Simulation summary

PdNi2Sn4 intermetallic in C2/m, (110) facet, film thickness 7.8 Å; r2SCAN+rVV10; calculated band gap: 0.0 eV
Mn2Fe5Co intermetallic in P-6m2, (11-20) facet, film thickness 3.7 Å; r²SCAN; net moment: 3.1 μB/atom
γ-CuI in F-43m, (110) surface, 12.6 Å film; r²SCAN; mean distance to the nearest neighbour: 2.562 Å; distance between the film's outermost nuclei: 10.96 Å; shortest distance between two atoms: 2.526 Å
Sc2Ni3Sn2 in Cm; PBEsol+DMFT; largest lasting moment of a d shell in the paramagnet: 0.168 μB; largest instantaneous moment of a d shell: 0.982 μB; mass enhancement of the quasiparticles: 1.268
ordered Sn0.25Ge0.75 in R3m, (11-20) facet, 8.3 Å film with H-terminated surfaces; r²SCAN; distance between the film's outermost nuclei other than H: 6.436 Å; shortest distance between two atoms other than H: 2.444 Å
RuPt4Pd3 intermetallic in I4/mmm, neutral Pd monovacancy (next to 8 Pt and 4 Ru), calculated in a cell of 32 atoms; r²SCAN; density of states within about 0.4 eV of the Fermi level: 1.300 states/eV per atom
Pt3Cu2In intermetallic in Cmmm, (010) facet, film thickness 12.1 Å; r²SCAN; mean distance to the nearest neighbour: 2.616 Å; distance between the film's outermost nuclei: 10.45 Å; shortest distance between two atoms: 2.558 Å
Ti2CSb in P63/mmc; PET-MAD-S 1.6 (machine-learned potential); shear modulus (Hill average): 73.50 GPa; Young's modulus (Hill average): 184.0 GPa; elastic constant C11: 203.5 GPa; elastic constant C12: 77.38 GPa; elastic constant C13: 65.16 GPa; elastic constant C33: 300.7 GPa
K2CaSn2S4 in C2/m, (010) surface, 6.0 Å film; N12-SX; calculated band gap: 2.7 eV
D03 Fe3Ga in Fm-3m, Sc substituting for Ga, 25% Sc; LDA; density of states within about 0.4 eV of the Fermi level: 1.032 states/eV per atom; spin polarisation near the Fermi level: -15.33 %; net spin moment of the cell: 22.84 μB; largest spin moment on one atom: 2.358 μB
Cs2In2As2O in C2/m; GGA-PBEsol; volume: 29 Å³/atom
Mg3TiTa3N8 (magnesium titanium tantalum nitride) in R-3m, neutral Ta monovacancy, 30-atom host supercell, chemical potentials taken from the elemental phases; HSE06 (remark: doubtful: it includes the strain energy of another functional's geometry); defect formation energy: 9.3 eV